Computed values

HSE06+D3(BJ)//r²SCAN+rVV10 run on a 4-atom Mn cluster on bare Si(100), with buckled dimers (p(2×2)), lowest form found, unreacted with the surface (remark: the same calculation in r2SCAN+rVV10 missed its lab check; includes a change of depth between the clusters; its magnetic state differs between methods; the flat form isn't level) finished: ΔE of fission into supported clusters of size 2 and 2 = 0.42 eV